DFT results

CdS (cadmium monosulfide) (Cmmm, no. 65) by r2SCAN → hydrogenic donor binding energy 6.1 meV, aB* of a hydrogen-like donor 47.1 Å, static relative permittivity εr screening a point charge 25.0
Zn13Ga2O16 (zinc gallium oxide) (I4/mmm, no. 139) by r2SCAN → hydrogenic donor binding energy 5.4 meV, aB* of a hydrogen-like donor 50.3 Å, static relative permittivity εr screening a point charge 26.9